Simulation summary

crystal	space group	case	functional	volume [Å³/atom]
ordered W0.5Mo0.5SeTe	P-6m2	+1.5% biaxial strain in the (0001) plane	PET-OMat-S+D3(BJ) (machine-learned potential)	22